Crystal & Space group & Theory & Result \\
\hline
Ga$_{2}$O$_{7}$Si$_{2}$ & C2/m & r2SCAN meta-GGA & magnetic moment 0.0 μ_B/atom \\
silver(111) (Fm$\bar{3}$m) grown on tellurium trioxide (01$\bar{1}$2) (R$\bar{3}$c), lattice match 4 & - & r2SCAN+rVV10 & smallest cross-interface atomic separation 2.13 Å; interface dipole potential step ΔV -4.67 eV \\
Si$_{3}$Ge(112) (P$\bar{4}$m2) [diamond structure (110)] grown on zinc sulfide (110) (F$\bar{4}$3m) & - & r2SCAN+rVV10 & W$_{sep}$ 2.00 J/m²; smallest cross-interface atomic separation 2.25 Å; interface dipole potential step ΔV 0.467 eV \\
tin dioxide (101) (P4$_{2}$/mnm)/magnesium antimonide (10$\bar{1}$1) (P$\bar{3}$m1) heterostructure, lattice match 4 & - & r2SCAN+rVV10 with HSE06 band edges & E$_{v}$(film) - E$_{v}$(substrate) -3.91 eV; E$_{c}$(film) - E$_{c}$(substrate) -1.57 eV \\